| Formula | Space group | System | Theory | Vacuum work function [eV] |
|---|---|---|---|---|
| HfCuSi | Pnma | (210) surface | r²SCAN | 4.33 |
| ScIrGe(20-21) slab | P-62m | - | r²SCAN | 4.16 |